DFT results

TM run on tetragonal Mg-Rh-Ag compound Mg6RhAg (I4/mmm, No. 139) finished: density of states within about 0.4 eV of the Fermi level = 0.354 states/eV per atom
r²SCAN+D3(BJ) run on Cs2HgSnTe4 (I-42m), (100) surface, 13.5 Å film finished: ionization potential = 5.26 eV
WC run on orthorhombic BaSi2 (Pnma), Tl substituting for Si (site 3 of 3), 1 in 16 (remark: doubtful: the moment doesn't fit the electron count, so bands are partly filled on this k-mesh) finished: net spin moment of the cell = 0.832 μB, largest spin moment on one atom = 0.066 μB
GGA-PBEsol run on hexagonal Ti3Nb3GeSi2 (P-62m, No. 189) finished: density of states within about 0.2 eV of the Fermi level = 0.832 states/eV per atom, shear modulus (Hill average) = 87.80 GPa, Young's modulus (Hill average) = 226.1 GPa, elastic constant C11 = 290.5 GPa, elastic constant C12 = 112.0 GPa, elastic constant C13 = 136.7 GPa
r²SCAN run on cubic Ru2GeSi (Fm-3m, No. 225), (110) surface plane, film thickness 8.4 Å finished: work function = 4.83 eV
GGA-PBEsol run on tetragonal Ba-Cu-Bi compound BaCuBi (I41md, No. 109), (110) surface plane, film thickness 5.0 Å finished: ionization potential = 3.52 eV
WC run on tetragonal Co-Al compound CoAl2 (P4/mmm, No. 123) finished: density of states within about 0.4 eV of the Fermi level = 0.444 states/eV per atom
GGA-PBEsol run on Au2CuSn4 (C2/m) finished: density of states within about 0.4 eV of the Fermi level = 0.382 states/eV per atom
HSE run on trigonal Co-Cu-In compound CoCu3In6 (P3m1, No. 156), Co_{i}[0] defect, 30-atom cell, chemical potentials of the pure elements (remark: doubtful: it includes the strain energy of another functional's geometry) finished: defect formation energy = -0.37 eV
LDA run on monoclinic rubidium mercury oxide (Rb4Hg2O) (C2/m, No. 12), (110) surface plane, film thickness 4.1 Å finished: density of states within about 0.2 eV of the Fermi level = 0.625 states/eV per atom
GGA-PBEsol run on tetragonal BZrN2Cl (I-4m2, No. 119), (100) surface plane, film thickness 7.8 Å finished: surface energy = 0.69 J/m²
MACE-MPA-0 (machine-learned potential) run on trigonal magnesium cadmium zinc oxide (MgCdZn4O6) (P3, No. 143), Ga_{Zn} defect (site 1 of 2), on 1 of 12 sublattice sites finished: substitution energy = -0.63 eV
GGA-PBEsol run on orthorhombic Cr-Al compound CrAl (Imma, No. 74), (110) surface plane, film thickness 8.6 Å (remark: doubtful) finished: net moment = 0.27 μB per atom
HSE run on K2NiF4-type Ca2SiO4, Au_{Si} defect, on 1 of 5 sublattice sites finished: calculated widest gap near the Fermi level = 2.465 eV, calculated gap between filled and empty levels = 2.028 eV, net spin moment of the cell = 1 μB, largest spin moment on one atom = 0.460 μB
HSE12s run on hexagonal magnesium copper phosphide (MgCuP) (P63mc, No. 186), (11-20) surface plane, film thickness 9.9 Å (remark: doubtful: the cells may differ in a second way, such as a distortion that only some of them made, so their differences needn't come from the stated change) finished: electron affinity = 3.00 eV
r²SCAN run on tetragonal magnesium cadmium zinc telluride (Mg3Cd2ZnTe6) (P-4m2, No. 115) finished: lattice constant a = 4.551 Å, lattice constant c = 19.34 Å
HSE run on monoclinic SbVO4 (P21/c, No. 14) (remark: not the ground state) finished: net moment = 0.33 μB per atom
PET-OMAD-S (machine-learned potential) run on tetragonal Ba-Ca-Zn compound BaCaZn (I4mm, No. 107) finished: volume = 34.3 Å³ per atom
RS-DDH run on orthorhombic LiCuZnHfS4 (P222, No. 16) finished: calculated band gap = 2.56 eV
vdW-DF-cx run on Ti2Ni-type Hf2Rh, Ta_{Hf} defect (6-fold site), on 1 of 16 sublattice sites finished: density of states within about 0.4 eV of the Fermi level = 0.950 states/eV per atom
WC run on tetragonal Pt-Pd-Zn compound Pt4Pd4Zn (I4/mmm, No. 139), (110) surface plane, film thickness 5.8 Å finished: calculated band gap = 0.00 eV
SG4 run on monoclinic lanthanum yttrium germanide (LaYGe3) (C2/c, No. 15) finished: density of states within about 0.4 eV of the Fermi level = 0.525 states/eV per atom
MVS run on trigonal CsMoTeO6 (P312, No. 149), (11-20) surface plane, film thickness 10.7 Å finished: ionization potential = 7.50 eV
HSE03 run on tetragonal rhodium nickel indium boride (Rh2NiInB) (P4/mmm, No. 123) finished: bulk modulus = 206 GPa